First-principles data

DFT (r2SCAN) gives Ni2HfSi [P63/mmc] an atomic volume of 13.5 Å³ per atom.
DFT (r2SCAN) predicts that Ir2Ge5 [No. 15] has an atomic volume of 16.9 Å³ per atom.